Computed values

crystal  symmetry  case  method  remark  result
hydroxylated monoclinic ZrO$_{2}$($\bar{1}$11) with 4.5 bridging OH/nm²  -  reaction O-Zr(NMe2)3* + H2O → O-Zr(NMe2)2(OH)* + HNMe2 (co-reactant's ligand exchange; following O-H* + Zr(NMe2)4 → O-Zr(NMe2)3* + HNMe2; the grafted Zr is bonded to two O of the surface), lateral cell area of 1.33 nm²  r²SCAN+rVV10  -  ZPE correction to the activation barrier, relative to the adsorbed state -0.10 eV; ΔZPE of the transition state relative to the separated reactants 0.03 eV; zero-point energy correction to the adsorption energy before reaction 0.13 eV; change in zero-point energy from the separated reactants to the separated products 0.06 eV
a free-standing (011) film of 8 cation layers cut from polar orthorhombic (Pca21) HfO2  -  polar axis c, with 1 × (O replaced by 2 F) on each face per 37 Å² cell  r²SCAN+rVV10  not checked against measurements; it may have no barrier to the lower form; only metastable; the k-mesh can miss a band edge  EA (bulk band edge, positive polar face) 2.53 eV; electron affinity from the bulk CBM at the negative polar surface 3.85 eV
pair of neutral P and Os atoms in vacuum  -  lowest state identified, atoms colliding head-on, vs. initial relative kinetic energy  scalar-relativistic PBE0  not checked against measurements; lacks spin-orbit coupling, which matters here  distance of closest approach at 1 eV 1.622 Å; distance of closest approach at 3 eV 1.571 Å; distance of closest approach at 10 eV 1.455 Å; distance of closest approach at 30 eV 1.280 Å; distance of closest approach at 100 eV 1.038 Å; distance of closest approach at 300 eV 0.811 Å
antipolar orthorhombic (Pbca) ZrO2 with Sr on 3.12% of the cation sites and compensating vacancies on 1.56% of the O sites  -  clamped to the polar phase's (111) plane at 0% biaxial strain, in its own lowest orientation, one quasi-random Zr31SrO63 cell  r²SCAN+rVV10  -  effective CN of Sr 6.3; average length of bonds to Sr 2.456 Å; effective CN of Zr 6.7; average length of bonds to Zr 2.148 Å; effective CN of O 3.4; average length of bonds to O 2.148 Å
[1$\bar{2}$10] symmetric tilt grain boundary with boundary plane (10$\bar{1}$3) in hcp Os  -  -  r²SCAN + Landauer transport  this method missed its lab check; may not be converged  areal resistance 0.420 fΩ m²; mean electron reflection probability 38.5 %; conductance per area from the Landauer formula 0.9150 ×10¹⁵ S/m²
bixbyite indium sesquioxide  #206  vacancy–H complex (V$_{O}$–H$_{i}$), overall spin moment 1 μB when the defect charge is +2, 0 μB when it is +1, metastable arrangement when it is +1  HISS  one charge is never the lowest (negative U); the pair isn't bound at some charges; this method missed its lab check  (1+/2+) double donor level above the valence band 3.09 eV; (1+/2+) double donor level below the conduction band 0.46 eV
Cl-terminated Si(100)-(2×1), one Cl per dimer atom  -  etch step (*Si)2(*SiCl)SiCl + HCl(g) → (*Si)2SiCl2 + *SiHCl (HCl breaking the Si-Si dimer bond), A = 1.18 nm² per surface cell  RPBE//r²SCAN+rVV10  not checked against measurements  adsorption energy of the unreacted molecule (negative = exothermic) 0.04 eV; reaction energy from the separated reactants to the product 0.84 eV
gas-phase dissociative ionization e⁻ + Bi(NMe2) → Bi + NMe2⁺ + 2 e⁻  -  -  B2GP-PLYP-D3(BJ)//ωB97X-D3(BJ)  not checked against measurements; a ground state's spin is unsure; the ion is taken intact, though it has a lower isomer  thermochemical reaction threshold ΔE(0 K) 10.42 eV
aqueous-phase deprotonation step [Hf(C$_{2}$O$_{4}$)(OH)$_{2}$(H$_{2}$O)$_{3}$] → [Hf(C$_{2}$O$_{4}$)(OH)$_{3}$(H$_{2}$O)]⁻ + H$_{2}$O + H⁺  -  ligand, in any protonation state: oxalate  ωB97M-V/SMD//B3LYP-D4 with 12 explicit outer waters  this method missed its lab check; the method's mean absolute error on like measurements is 1.6 log units  pKa (25 °C) 7.1; ΔG°_rxn(25 °C) 40.5 kJ/mol
amorphous In-Ga-Zn oxide (In:Ga:Zn = 2:2:1)  -  O atom (bonded to 1 In and 2 Ga at 1.85 to 2.27 Å), defect-free, quenched sample 5  r²SCAN with semicore states  such values missed their lab check; a learned potential made the glass  ¹⁷O C_Q 5.37 MHz
Si vacancy near the interface of SiO2 on 4H-SiC(11-20)  -  in 4H-SiC, 2.2 Å from interface 2, site coordinated by 4 C  TASK  one site in one model; the defect moves or rebonds away from this site; includes a wider rearrangement of the stack; the same calculation in HSE06 missed its lab check  Fermi level above the 4H-SiC VBM at which charge states +2 and +1 have equal formation energy 0.93 eV; Fermi level above the 4H-SiC VBM at which charge states +1 and -1 have equal formation energy 2.16 eV; Fermi level above the 4H-SiC VBM at which charge states -1 and -2 have equal formation energy 2.88 eV
an O vacancy near the interface of Al2O3 on Ga-terminated GaAs(001)  -  0.1 Å into the amorphous Al2O3 from interface 1, the upper cation-terminated (001) face of GaAs against Al2O3, total charge 0, reaction: the O vacancy + H2 → 2 H on its cations  r²SCAN+rVV10  one path at one site in one model; not checked against measurements  relative energy of the initial state (zero: separated neutral site and H$_{2}$ gas molecule) 0.43 eV; apparent activation energy relative to the separated neutral site and gas-phase H$_{2}$ 0.72 eV; relative energy of the final state (zero: separated neutral site and H$_{2}$ gas molecule) -0.64 eV
[Cu(H$_{2}$O)$_{4}$]⁺(aq) + C$_{5}$H$_{8}$NO$_{2}$⁻(aq) ⇌ [Cu(C$_{5}$H$_{8}$NO$_{2}$)(H$_{2}$O)](aq) + 3 H$_{2}$O  -  ligand, in any protonation state: L-prolinate  ωB97M-V/SMD//B3LYP-D4 with 12 explicit outer waters  this method missed its lab check; the method's mean absolute error on like measurements is 1.8 log units  log10 of the complex formation constant at 25 °C 5.4; ΔG°_rxn(25 °C) -30.7 kJ/mol
TiN(111), with a full layer of NH in the places of the next N versus amorphous HfO2 with 6.7 OH per nm²  -  initial uptake of tetrakis(dimethylamido)hafnium after the inhibitor butanethiol (100 Pa; a full layer wherever it stays), under 10 Pa of precursor  transition-state theory on rev-vdW-DF2//r²SCAN+rVV10 (no better than guessing on published processes)  this method missed its lab check on sticking probabilities; first steps on ideal surfaces, not a film's selectivity; one patch of a glass that a learned potential made; the limits are for a further step that takes 1 s or no time; this approach missed its lab check on selectivity; uptake on HfO2 may be too low  lower limit of log10 of the uptake rate on NH-covered TiN over that on HfO2 (150 °C) -10.4; lower limit of log10 of the uptake rate on NH-covered TiN over that on HfO2 (250 °C) -9.8; upper limit of log10 of the uptake rate on NH-covered TiN over that on HfO2 (150 °C) -1.1; upper limit of log10 of the uptake rate on NH-covered TiN over that on HfO2 (250 °C) -0.4
transition state of the gas-phase reaction Ru(C2H5)Cp(CO)2 + cyclo[NHSiH2NHSiH2] → Ru(cyclo[NSiH2NHSiH2])Cp(CO)2 + C2H6  -  singlet path; second reactant: a molecular model of a silazane ring of two Si; surface modeled: silicon nitride  ωB97X-D3(BJ)  -  H···C separation in the nascent bond 1.34 Å; Mayer's bond order for the nascent hydrogen-carbon bond 0.48
ZrO$_{2}$ in the tetragonal P42/nmc phase with 3.12% scandium and 3.12% niobium substitution on the cation sublattice  -  fully relaxed, single Zr$_{30}$ScNbO$_{64}$ SQS  HSE  not checked against measurements  smallest of the three pseudocubic lattice parameters 5.070 Å; intermediate edge length of the pseudocubic cell 5.071 Å; largest pseudocubic lattice parameter 5.201 Å